Task: estimate the r²SCAN result for the (111) surface of MgO (Fm-3m) (17.0 Å slab, relaxed in the 1×1 cell, cut between atomic planes 1.21 Å apart, with O outermost on one side and Mg on the other, on the side cut with Mg outermost, for the O atom 1.22 Å below the outermost atom) (remark: may depend on the slab's thickness).
Answer: outward displacement from the ideal bulk position 0.01 Å, in-plane shift Δr∥ from the bulk lattice site 0.00 Å, partial charge from Bader analysis -1.88 e, minimum O-Mg distance 2.101 Å and atomic magnetic moment 0.00 μB

Task: estimate the B3LYP-D4/C-PCM result for the Si–N bond-breaking reaction between HF and Si(NH2)3-NH2 (silicon nitride in the cluster approximation) under aqueous conditions (6 added explicit waters, c(etchant) = 1 mol/L, along the associative path) (remark: this method missed its lab check; ωB97M-V's Si-N barriers are far below those from measured etch rates).
Answer: Gibbs free energy increase at 25 °C between the two points that define the ωB97M-V barrier 34.0 kJ mol⁻¹